AsCdClMg(11-20) slab [P3m1, no. 156], d_slab = 6.6 Å
functional: DFT-r2SCAN
electron affinity: 4.25 eV

CHf5N4 [I4/m, no. 87], neutral vacant N site, vs. pure elements, 30 atoms/cell
functional: DFT-PBEsol
formation energy: 3.73 eV

MoS4Te4W3 [Pm, no. 6], neutral vacant S site (site 4 of 4), vs. pure elements, 24 atoms/cell
functional: r2SCAN+rVV10
remark: doubtful: it includes the strain energy of another functional's geometry
formation energy: 2.65 eV

TiSiO4 [Cmmm], (100) surface, 9.4 Å film
functional: LDA+U
ionization potential: 7.85 eV

beta-gallium(III) nitride(110) slab, d_slab = 11.2 Å
functional: DFT-PBEsol
remark: doubtful: it includes the strain energy of another functional's geometry
surface energy: 2.01 J/m2

magnesium cadmium zinc oxide MgCdZn4O6 [P1, no. 1], Zn-site Al (site 4 of 4), site fraction 1/8
functional: DFT-r2SCAN
substitution energy: -2.64 eV

Au-Cu-Sn compound AuCuSn2 [P-3m1, no. 164]
functional: PET-OMat-S (machine-learned potential)
shear modulus (Hill average): 29.00 GPa
Young's modulus (Hill average): 77.00 GPa
elastic constant C11: 102.8 GPa
elastic constant C12: 56.06 GPa
elastic constant C13: 54.68 GPa
elastic constant C33: 139.6 GPa

GeMg2O8Sn5 [Pm, no. 6]
functional: WC
volume: 15.2 Å³/atom

M'-YTaO4 [P2/c], (010) surface, 5.5 Å film
functional: DFT-PBE
surface energy: 0.52 J/m2

L12 Pd3Pt
functional: DFT-PBEsol
energy of mixing from Pt and Pd in the Fm-3m structure: -14.82 meV/atom

hexagonal antiperovskite Ba3NSb(11-20) slab, d_slab = 7.6 Å
functional: PET-OMat-S (machine-learned potential)
surface energy: 0.31 J/m2

Sb2Se2Te [R3m, no. 160], nanosheet, 1 monolayer
functional: PBEsol+D3(BJ)
remark: doubtful
electron affinity: 4.93 eV

Ag-In-Sn compound AgInSn [Cm, no. 8]
functional: DFT-PBE
shortest distance between two atoms: 3.083 Å

Al3P2As [P3m1], (11-20) surface, 9.9 Å film
functional: DFT-PBE
electron affinity: 4.61 eV

yttrium scandium aluminum nitride YSc2AlN4 [Cm, no. 8]
functional: DFT-PBEsol
bulk modulus: 184 GPa

cadmium mercury sulfide CdHgS2 [Cm, no. 8], -2.4% biaxial strain in the (10-10) plane
functional: rev-vdW-DF2
calculated gap between filled and empty levels: 0.118 eV

tantala [Pmmn, no. 59]
functional: DFT-PBEsol
calculated band gap: 2.18 eV
expt.: Ta2O5 (phase not stated): band gap 4.2 eV (300 K)

tungsten molybdenum nitride WMoN2 [P63/mmc, no. 194], neutral vacant N site, supercell of 32 atoms
functional: DFT-r2SCAN
mean outward shift of the defect site's first shell of neighbours: -0.039 Å
largest shift of a host atom: 0.049 Å

VNiP [F-43m], (110) surface, 7.6 Å film
functional: DFT-PBEsol
density of states within about 0.2 eV of the Fermi level: 1.105 states/eV per atom
spin polarisation near the Fermi level: 47.94 %
largest spin moment on one atom: 1.758 μB

Co-Pt-Al compound CoPtAl2 [P4/mmm, no. 123], (110) facet, d_slab = 8.5 Å
functional: DFT-PBE
magnetic moment: 0.02 μB/atom

HZO(010) slab [Pc, no. 7], d_slab = 10.5 Å
functional: revTPSS
calculated band gap: 4.23 eV

AsGaInP [P1, no. 1]
functional: DFT-PBE
lattice constant a: 4.132 Å
lattice constant b: 7.171 Å
lattice constant c: 10.92 Å

GeSiO4 [Cc]
functional: DFT-PBE
volume: 19.2 Å³/atom

zincite (zinc(II) oxide), (10-10) facet, d_slab = 5.6 Å
functional: PBE+D3
surface energy: 1.29 J/m2